1. In-Ga-O in the amorphous phase (In:Ga at. ratio 3:1), In atom (bonded to 7 O; to 6 O without the defect; 3.57 Å from the defect) at an O vacancy with one H 2.3 Å away (charge -1; as H on metal; the missing O was bonded to 3 In; the metals nearest to the vacant site are In at 1.3 Å, In at 2.0 Å, In at 2.5 Å, In at 3.7 Å and In at 3.8 Å): r2SCAN meta-GGA (remark: not checked against measurements; a learned potential made the glass; the structure isn't a minimum in HSE06; it may ionize in a larger cell; metals trap two of the electrons, and in HSE06 such forms are almost never as stable as charge +1; without the cell's charged background, about 0.2 eV higher per unit of positive charge; with the core hole its sign may differ) initial-state contribution to the In 1s binding energy shift from the average over In atoms in the defect-free film 0.40 eV, In 1s binding energy shift in the initial-state approximation, relative to the same atom without the defect 0.12 eV
2. amorphous 2:1:3 indium-gallium-zinc oxide, In atom (bonded to 5 O; to 6 O without the defect; 2.36 Å from the defect) at interstitial H (charge -1; as a hydroxyl; nearest metals Zn at 2.2 Å, In at 2.4 Å, In at 2.6 Å, Zn at 2.7 Å and Zn at 2.8 Å): r2SCAN meta-GGA (remark: not checked against measurements; a learned potential made the glass; it may ionize in a larger cell; metals trap two of the electrons, and in HSE06 such forms are almost never as stable as charge +1; without the cell's charged background, about 0.2 eV higher per unit of positive charge; with the core hole its sign may differ) initial-state contribution to the In 1s binding energy shift from the average over In atoms in the defect-free film -0.05 eV, In 1s binding energy shift in the initial-state approximation, relative to the same atom without the defect -0.13 eV